DFT results

At the HSE06 ΔSCF on r2SCAN+rVV10 geometries level, a C atom (in a molecule with no bond to the surface; bonded to 3 C and Ru; one of 2 alike) of intact adsorbed tricarbonyl(2,3-dimethylbutadiene)ruthenium on hydroxylated alpha-phase Al2O3 (0001) with 15.3 × 10¹⁴ bridging OH groups per cm² (0.73 nm⁻² coverage) (remark: its lab check passed, but had no case like this) shows a C 1s BE (vs. E_vac of the adsorbate-free surface, one-point calibration to experiment) of 289.76 eV.

At the HSE06 ΔSCF on r2SCAN+rVV10 geometries level, a C atom (in C6H16HfN2; bonded to 3 H and C; one of 2 alike) of the adsorbed product of the step O-H* + O-Hf(NEtMe)3* → (O)2Hf(NEtMe)2* + HNEtMe (earlier: Hf(NEtMe)4 binds at O-H and loses NEtMe as HNEtMe) on amorphous HfO2 with 6.7 OH per nm² (coverage 0.84 per nm²) (remark: its lab check passed, but had no case like this; one small patch, and a learned potential made the glass; the product may have lower forms) shows a C 1s BE (vs. E_vac of the adsorbate-free surface, one-point calibration to experiment) of 289.28 eV.

At the PBEsol ΔSCF on r2SCAN+rVV10 geometries level, a C atom (in C2H5OZn; bonded to 3 H and C) of the adsorbed product of the step O-ZnEt* + H2O2 → O-Zn(OEt)* + H2O (earlier: ZnEt2 binds at O-H and loses Et as C2H6) on hydroxylated wurtzite ZnO(0001), with 5.6 bridging OH per nm² (coverage 0.92 per nm²) (remark: its lab check passed, but had no case like this; the slab has an unscreened polarization field; the slab's own field lowers the top's lines by roughly 0.2 eV against the substrate's; the product may have lower forms) shows a C 1s BE (vs. E_vac of the adsorbate-free surface, one-point calibration to experiment) of 288.21 eV.

At the HSE06 ΔSCF on r2SCAN+rVV10 geometries level, a C atom (in C2H6InO; bonded to 3 H and In) of the adsorbed product of the step O-InMe2* + H2O2 → O-InMe(OMe)* + H2O (earlier: InMe3 binds at O-H and loses Me as CH4) on surface-hydroxylated bixbyite-structured In2O3(111) bearing 3.4 bridge-bonded OH per nm² (0.56 nm⁻² coverage) (remark: its lab check passed, but had no case like this; the product may have lower forms) shows a C 1s BE (vs. E_vac of the adsorbate-free surface, one-point calibration to experiment) of 288.79 eV.

At the r2SCAN ΔSCF on r2SCAN+rVV10 geometries level, a C atom (in C4H9O; bonded to 3 H and C; one of 3 alike) of reacted tBuOH (split into C4H9O (on Zr) and H (on O)) on clean monoclinic ZrO2(-111) slab (0.75 nm⁻² coverage) (remark: its lab check passed, but had no case like this; other products may be lower) shows a C 1s BE (vs. E_vac of the adsorbate-free surface, one-point calibration to experiment) of 289.64 eV.

At the PBEsol ΔSCF on r2SCAN+rVV10 geometries level, a C atom (bonded to 3 H and Si; C-Si 1.85 Å) of intact adsorbed SiMe2(NMe2)2 on bare β-Ga2O3(010) (coverage 0.73 per nm²) (remark: its lab check passed, but had no case like this; the surface is metastable, as it has a lower form; at best metastable, as a reacted form is lower) shows a C 1s BE (vs. E_vac of the adsorbate-free surface, one-point calibration to experiment) of 290.50 eV.

At the RPBE ΔSCF on r2SCAN+rVV10 geometries level, a C atom (in CO; bonded to O, and to 3 Rh of the surface) of the adsorbed product of the step Ni(CO)4 → Ni(CO)3* + CO* on pristine rhodium (111) substrate (1.01 nm⁻² coverage) (remark: its lab check passed, but had no case like this; the product may have lower forms) shows an EB(C 1s) (EF = 0, calibrated to one experimental line) of 285.22 eV.

According to r2SCAN ΔSCF on r2SCAN+rVV10 geometries, a C atom (in C6H14N; bonded to 3 H and C; one of 4 alike) of the adsorbed product of the step SiH3(NiPr2) → SiH3* + NiPr2* on clean TiN(100) (0.86 nm⁻² coverage) (remark: its lab check passed, but had no case like this; the product may have lower forms; the hole is probably overscreened in this small cell) has an EB(C 1s) (EF = 0, calibrated to one experimental line) of 285.34 eV.

At the r2SCAN ΔSCF on r2SCAN+rVV10 geometries level, a C atom (in C2H6AlO; bonded to 3 H and C) of the adsorbed product of the step O-AlEt2* + H2O → O-AlEt(OH)* + C2H6 (earlier: AlEt3 monomer binds at O-H and loses Et as C2H6) on InGaZnO4 (amorphous, 6.9 surface OH per nm²) (0.86 nm⁻² coverage) (remark: its lab check passed, but had no case like this; one small patch, and a learned potential made the glass; the surface is metastable, as it has a lower form; the product may have lower forms) shows a C 1s BE (vs. E_vac of the adsorbate-free surface, one-point calibration to experiment) of 289.14 eV.

At the RPBE ΔSCF on r2SCAN+rVV10 geometries level, a C atom (bonded to 2 H and 2 C; one of 2 alike) of intact adsorbed trimethyl(pyrrolidino)silane on bare W(110) (coverage 0.88 per nm²) (remark: its lab check passed, but had no case like this) shows an EB(C 1s) (EF = 0, calibrated to one experimental line) of 285.50 eV.

According to PBEsol ΔSCF on r2SCAN+rVV10 geometries, a C atom (in C2H6Ga; bonded to 3 H and Ga; one of 2 alike) of reacted GaMe3 (split into C2H6ClGa (with Cl from the slab, with no bond to the surface) and CH3 (on Si)) on α-cristobalite SiO2(101) with 4.9 Cl per nm² (coverage 0.61 per nm²) (remark: its lab check passed, but had no case like this; other products may be lower) has a C 1s BE (vs. E_vac of the adsorbate-free surface, one-point calibration to experiment) of 289.56 eV.

At the PBEsol ΔSCF on r2SCAN+rVV10 geometries level, a C atom (in C6H16NSi; bonded to 3 H and C; one of 4 alike) of reacted SiH3(NiPr2) (split into C6H16ClNSi (with Cl from the slab, with no bond to the surface) and H (on Ge)) on chlorine-passivated Si0.5Ge0.5(100)-2×1 surface (one Cl on each dimer atom) (0.82 nm⁻² coverage) (remark: its lab check passed, but had no case like this; one random arrangement of the alloy; other products may be lower) shows a C 1s BE (vs. E_vac of the adsorbate-free surface, one-point calibration to experiment) of 289.61 eV.

At the RPBE ΔSCF on r2SCAN+rVV10 geometries level, a C atom (bonded to 2 H, C and Si) of intact adsorbed (3-aminopropyl)triethoxysilane on pristine copper (111) substrate (0.67 nm⁻² coverage) (remark: its lab check passed, but had no case like this) shows an EB(C 1s) (EF = 0, calibrated to one experimental line) of 284.44 eV.

According to r2SCAN ΔSCF on r2SCAN+rVV10 geometries, a C atom (bonded to H, 2 C and Co, and to Ir of the surface) of intact adsorbed CoCp2 on bare Ir(111) (coverage 0.98 per nm²) (remark: its lab check passed, but had no case like this; partly dissociated, with a bond stretched by over 18%; may be in another magnetic state) has an EB(C 1s) (EF = 0, calibrated to one experimental line) of 284.11 eV.

According to RPBE ΔSCF on r2SCAN+rVV10 geometries, a C atom (bonded to H, 2 C and Ru; one of 5 alike) of intact adsorbed RuCp2 on pristine ruthenium (0001) substrate (0.99 nm⁻² coverage) (remark: its lab check passed, but had no case like this; partly dissociated, with a bond stretched by over 18%; a charge-transfer final state, so the main line may lie higher) has an EB(C 1s) (EF = 0, calibrated to one experimental line) of 284.79 eV.

According to r2SCAN ΔSCF on r2SCAN+rVV10 geometries, a C atom (bonded to 3 H and Al, and to Ti of the surface) of intact adsorbed AlMe3 on bare anatase TiO2(101) (coverage 0.86 per nm²) (remark: its lab check passed, but had no case like this) has a C 1s BE (vs. E_vac of the adsorbate-free surface, one-point calibration to experiment) of 288.61 eV.

According to PBEsol ΔSCF on r2SCAN+rVV10 geometries, a C atom (bonded to 3 H and Si; C-Si 1.83 Å; one of 2 alike) of intact adsorbed SiMe3Cl on clean β-Si3N4(10-10) surface (0.76 nm⁻² coverage) (remark: its lab check passed, but had no case like this; at best metastable, as a reacted form is lower) has a C 1s BE (vs. E_vac of the adsorbate-free surface, one-point calibration to experiment) of 290.15 eV.

According to RPBE ΔSCF on r2SCAN+rVV10 geometries, a C atom (in C4H10N; bonded to 2 H, N and C; one of 2 alike) of reacted Hf(NEt2)4 (split into C12H30HfN3 (on O) and C4H10N (on Mo)) on Mo(110), with half a layer of O in threefold hollows (2×1) (coverage 0.55 per nm²) (remark: its lab check passed, but had no case like this; other products may be lower) has an EB(C 1s) (EF = 0, calibrated to one experimental line) of 285.16 eV.

According to PBEsol ΔSCF on r2SCAN+rVV10 geometries, a C atom (bonded to 3 H and Si; one of 3 alike) of intact adsorbed SiMe3(NMe2) on bare 4H-SiC(11-20) (0.93 nm⁻² coverage) (remark: its lab check passed, but had no case like this; at best metastable, as a reacted form is lower) has a C 1s BE (vs. E_vac of the adsorbate-free surface, one-point calibration to experiment) of 289.93 eV and a C 1s relative binding energy (substrate line set to zero) of 1.83 eV.

According to HSE06 ΔSCF on r2SCAN+rVV10 geometries, a C atom (in C6H16NSi; bonded to H, 2 C and N; one of 2 alike) of reacted SiH3(NiPr2) (split into C6H16NSi (on Al and N) and H (on Al)) on clean AlN(10-10) (1.08 nm⁻² coverage) (remark: its lab check passed, but had no case like this; other products may be lower) has a C 1s BE (vs. E_vac of the adsorbate-free surface, one-point calibration to experiment) of 291.67 eV.

At the HSE06 ΔSCF on r2SCAN+rVV10 geometries level, a C atom (bonded to H, 2 C and Ru; one of 9 alike) of intact adsorbed RuCp2 on unpassivated germanium (100) in the p(2×2) tilted-dimer structure (0.78 nm⁻² coverage) (remark: its lab check passed, but had no case like this; partly dissociated, with a bond stretched by over 18%) shows a C 1s BE (vs. E_vac of the adsorbate-free surface, one-point calibration to experiment) of 289.77 eV.

According to RPBE ΔSCF on r2SCAN+rVV10 geometries, a C atom (in C6H5CoO; bonded to O and Co, and to 3 Ni of the surface) of the adsorbed product of the step CoCp(CO)2 → Co(C5H5)(CO)* + CO* on pristine nickel (111) substrate (1.20 nm⁻² coverage) (remark: its lab check passed, but had no case like this; the product may have lower forms) has an EB(C 1s) (EF = 0, calibrated to one experimental line) of 285.20 eV.

According to PBEsol ΔSCF on r2SCAN+rVV10 geometries, a C atom (bonded to 3 H and B; one of 3 alike) of intact adsorbed BMe3 on OH/H-terminated Si(100)-(2×1) (one of each per dimer, all OH on the same side of the dimer row) (0.85 nm⁻² coverage) (remark: its lab check passed, but had no case like this; the surface is metastable, as it has a lower form) has a C 1s BE (vs. E_vac of the adsorbate-free surface, one-point calibration to experiment) of 287.57 eV.